First-principles data

## F-covered amorphous Al2O3 (7.2 F atoms/nm²), reaction Al* + 3 F* + 2 HNMe2(g) → Al vacancy + AlF(NMe2)2(g) + 2 HF(g) at a top Al atom (originally bonded to 2 O and 2 F), 1.11 nm² cell
ωB97M-V//r²SCAN+rVV10 results
remark: r2SCAN+rVV10 missed its lab check on which materials etch; one patch of a glass that a learned potential made; the surface is metastable, as it has a lower form
overall reaction energy per atom removed: 5.11 eV

## α-AlF3(01-12) with an added AlF3 monomer, reaction Al* + 3 F* + NH3(g) → AlF3(NH3)(g) at the added Al atom (originally bonded to 5 F), 1.92 nm² cell
RPBE//r²SCAN+rVV10 results
remark: not checked against measurements
overall reaction energy per atom removed: 0.32 eV

## fluorinated monoclinic HfO2(-111), with 18.3 F per nm², reaction Hf* + 4 F* + Al(CH3)3(g) → Hf vacancy + HfF3(CH3)(g) + AlF(CH3)2(g) at a top Hf atom (originally bonded to already come out onto the surface, 6.3 Å from its site, and has 6 F), in a rebuilt form of the surface, 1.31 nm² cell
RPBE//r²SCAN+rVV10 results
remark: r2SCAN+rVV10 missed its lab check on which materials etch; the surface has many rebuilt forms, and lower ones may exist; the surface is metastable, as it has a lower form
overall reaction energy per atom removed: 1.18 eV

## LaF3 (0001) surface, reaction La* + 3 F* + 3 Zn(C2H5)2(g) → La vacancy + La(C2H5)3(g) + 3 ZnF(C2H5)(g) at a top La atom (originally bonded to 9 F), 1.33 nm² cell
HSE06-D3(BJ)//r²SCAN+rVV10 results
remark: r2SCAN+rVV10 missed its lab check on which materials etch
overall reaction energy per atom removed: 10.26 eV